Calculated properties

crystal  case  method  remark  result
amorphous mixed oxide of indium, gallium and zinc in the atomic proportions 1:1:2  12 non-hydroxyl O atoms (those within 4 Å of the defect) at interstitial H (charge -1; as a hydroxyl; nearest metals In at 2.5 Å, In at 2.6 Å, Zn at 2.6 Å, Zn at 2.8 Å and In at 2.9 Å)  r²SCAN  not checked against measurements; a learned potential made the glass; metals trap two of the electrons, and in HSE06 such forms are almost never as stable as charge +1; without the cell's charged background, about 0.2 eV higher per unit of positive charge  mean initial-state ΔE$_{B}$(O 1s) relative to the same atoms with no defect -0.14 eV
melt-quenched amorphous InGaZnO$_{4}$ (quench rate 270 K/ps)  13 O atoms (those within 4 Å of the defect) at an O vacancy (charge +2; the missing O was bonded to 2 In and 1 Ga; nearest metals In at 2.6 Å, In at 2.6 Å, Zn at 2.8 Å, In at 2.9 Å and Ga at 3.1 Å)  r²SCAN  not checked against measurements; a learned potential made the glass; without the cell's charged background, about 0.2 eV higher per unit of positive charge  mean initial-state ΔE$_{B}$(O 1s) relative to the same atoms with no defect 0.30 eV
amorphous Ga-Zn oxide (Ga:Zn = 1:5)  10 O atoms (those within 4 Å of the defect) at an O vacancy holding one H (charge +1; as H on metal; the missing O was bonded to 4 Zn; nearest metals Zn at 1.7 Å, Zn at 2.1 Å, Zn at 2.7 Å, Zn at 2.7 Å and Ga at 3.2 Å)  r²SCAN  not checked against measurements; a learned potential made the glass; without the cell's charged background, about 0.2 eV higher per unit of positive charge  mean initial-state ΔE$_{B}$(O 1s) relative to the same atoms with no defect 0.04 eV
amorphous mixed oxide of indium, gallium and zinc in the atomic proportions 1:3:2  12 non-hydroxyl O atoms (those within 4 Å of the defect) at interstitial H (charge +1; as a hydroxyl; nearest metals Ga at 2.5 Å, Zn at 2.7 Å, In at 2.8 Å, Ga at 3.4 Å and Ga at 3.4 Å)  r²SCAN  not checked against measurements; a learned potential made the glass; without the cell's charged background, about 0.2 eV higher per unit of positive charge  mean initial-state ΔE$_{B}$(O 1s) relative to the same atoms with no defect 0.03 eV
a-InGaO (In:Ga = 3:1)  11 non-hydroxyl O atoms (those within 4 Å of the defect) at interstitial H (charge -1; as a hydroxyl; nearest metals In at 2.7 Å, In at 2.7 Å, In at 2.7 Å, Ga at 2.8 Å and In at 3.2 Å)  r²SCAN  not checked against measurements; a learned potential made the glass; metals trap two of the electrons, and in HSE06 such forms are almost never as stable as charge +1; includes a lasting rearrangement of the glass; without the cell's charged background, about 0.2 eV higher per unit of positive charge  mean initial-state ΔE$_{B}$(O 1s) relative to the same atoms with no defect 0.18 eV
amorphous mixed oxide of indium, gallium and zinc in the atomic proportions 1:3:6  11 non-hydroxyl O atoms (those within 4 Å of the defect) at interstitial H (charge -1; as a hydroxyl; nearest metals Zn at 2.5 Å, Zn at 2.6 Å, Zn at 2.7 Å, Ga at 2.8 Å and Ga at 2.8 Å)  r²SCAN  not checked against measurements; a learned potential made the glass; metals trap two of the electrons, and in HSE06 such forms are almost never as stable as charge +1; without the cell's charged background, about 0.2 eV higher per unit of positive charge  mean initial-state ΔE$_{B}$(O 1s) relative to the same atoms with no defect 0.00 eV
a-La$_{2}$O$_{3}$/a-HfO$_{2}$ stack  model's 4 O atoms bonded to two Hf and one La in the amorphous HfO2 in a stack  PBEsol on HSE06 geometries  atoms' shifts narrowly missed their lab check; one small model of the interface; includes this model's interface dipole  average O 1s binding-energy shift in the initial-state approximation, referenced to the mean of the oxygen atoms inside the amorphous La$_{2}$O$_{3}$ 0.79 eV; minimum initial-state ΔBE(O 1s) vs. mean line in the a-La$_{2}$O$_{3}$ interior 0.67 eV; max initial-state ΔE$_{B}$(O 1s) relative to the average E$_{B}$ inside the amorphous La$_{2}$O$_{3}$ 1.01 eV
amorphous In-Ga oxide (In:Ga = 1:5)  12 non-hydroxyl O atoms (those within 4 Å of the defect) at interstitial H (charge +1; as a hydroxyl; nearest metals Ga at 2.4 Å, Ga at 2.5 Å, In at 2.5 Å, Ga at 2.8 Å and Ga at 2.9 Å)  r²SCAN  not checked against measurements; a learned potential made the glass; without the cell's charged background, about 0.2 eV higher per unit of positive charge  mean initial-state ΔE$_{B}$(O 1s) relative to the same atoms with no defect 0.22 eV
amorphous In-Ga-Zn oxide (In:Ga:Zn = 4:2:3)  12 O atoms (those within 4 Å of the defect) at an O vacancy (charge +2; the missing O was bonded to 3 In; nearest metals In at 2.3 Å, In at 2.4 Å, In at 2.7 Å, Ga at 3.0 Å and Zn at 3.1 Å)  r²SCAN  not checked against measurements; a learned potential made the glass; includes a lasting rearrangement of the glass; without the cell's charged background, about 0.2 eV higher per unit of positive charge  mean initial-state ΔE$_{B}$(O 1s) relative to the same atoms with no defect 0.25 eV
a-GaZnO (Ga:Zn = 1:1)  10 non-hydroxyl O atoms (those within 4 Å of the defect) at interstitial H (charge -1; as a hydroxyl; nearest metals Ga at 2.4 Å, Zn at 2.4 Å, Zn at 2.7 Å, Zn at 3.1 Å and Zn at 3.2 Å)  r²SCAN  not checked against measurements; a learned potential made the glass; metals trap two of the electrons, and in HSE06 such forms are almost never as stable as charge +1; includes a lasting rearrangement of the glass; without the cell's charged background, about 0.2 eV higher per unit of positive charge  mean initial-state ΔE$_{B}$(O 1s) relative to the same atoms with no defect -0.12 eV
Hf$_{0.5}$Zr$_{0.5}$O$_{2}$ (orthorhombic, (100) orientation) on Al$_{2}$O$_{3}$ (amorphous)  model's 19 O atoms bonded to two Hf and one Zr in the orthorhombic Hf0.5Zr0.5O2 in a stack  PBEsol on HSE06 geometries  atoms' shifts narrowly missed their lab check; one small model of the interface; the alloy is an ordered stand-in  mean initial-state O 1s binding-energy shift (relative to the mean line inside the orthorhombic Hf0.5Zr0.5O2) -0.13 eV; lowest initial-state O 1s binding-energy shift (relative to the mean line inside the orthorhombic Hf0.5Zr0.5O2) -0.31 eV; highest initial-state O 1s binding-energy shift (relative to the mean line inside the orthorhombic Hf0.5Zr0.5O2) 0.15 eV
lanthanum-doped HfO$_{2}$/SiO$_{2}$ on (001) silicon  model's 24 O atoms bonded to two Si in the amorphous SiO2 on the channel's lower face in a stack  PBEsol on HSE06 geometries  atoms' shifts narrowly missed their lab check; one small model of the interface; includes this model's interface dipole  mean O 1s core-electron binding energy (CEBE) shift in the initial-state picture, relative to the mean CEBE inside the amorphous SiO$_{2}$ atop the channel -0.18 eV; minimum initial-state O 1s core-level shift relative to the mean binding energy inside the amorphous SiO$_{2}$ on the top surface of the channel -0.58 eV; max. initial-state O 1s BE shift vs. the mean line inside a-SiO$_{2}$ on the channel's top face 0.12 eV
amorphous HfO2 on amorphous SiO2  model's 48 O atoms bonded to three Hf in the amorphous HfO2 in a stack  PBEsol on HSE06 geometries  atoms' shifts narrowly missed their lab check; one small model of the interface  average O 1s binding-energy shift in the initial-state approximation, referenced to the mean of the oxygen atoms inside the amorphous HfO$_{2}$ -0.04 eV; minimum initial-state ΔBE(O 1s) vs. mean line in the a-HfO$_{2}$ interior -0.46 eV; max initial-state ΔE$_{B}$(O 1s) relative to the average E$_{B}$ inside the amorphous HfO$_{2}$ 0.42 eV
a-InGaO (In:Ga = 1:1)  12 O atoms (those within 4 Å of the defect) at interstitial H (charge -1; as H on metal; nearest metals In at 1.8 Å, Ga at 2.7 Å, In at 2.8 Å, Ga at 2.9 Å and Ga at 3.1 Å)  r²SCAN  not checked against measurements; a learned potential made the glass; usually not the lowest form at this charge; without the cell's charged background, about 0.2 eV higher per unit of positive charge  mean initial-state ΔE$_{B}$(O 1s) relative to the same atoms with no defect -0.06 eV
amorphous mixed oxide of indium, gallium and zinc in the atomic proportions 4:1:1  11 O atoms (those within 4 Å of the defect) at an O vacancy (charge +2; the missing O was bonded to 1 In, 1 Ga and 2 Zn; nearest metals In at 2.3 Å, Zn at 2.4 Å, Zn at 2.5 Å, Ga at 3.1 Å and Zn at 3.2 Å)  r²SCAN  not checked against measurements; a learned potential made the glass; includes a lasting rearrangement of the glass; without the cell's charged background, about 0.2 eV higher per unit of positive charge  mean initial-state ΔE$_{B}$(O 1s) relative to the same atoms with no defect 0.12 eV
am-In$_{2}$O$_{3}$  12 O atoms (those within 4 Å of the defect) at an O vacancy holding one H (charge +1; as H on metal; the missing O was bonded to 4 In; nearest metals In at 2.0 Å, In at 2.1 Å, In at 2.4 Å, In at 2.4 Å and In at 3.7 Å)  r²SCAN  not checked against measurements; a learned potential made the glass; without the cell's charged background, about 0.2 eV higher per unit of positive charge  mean initial-state ΔE$_{B}$(O 1s) relative to the same atoms with no defect 0.19 eV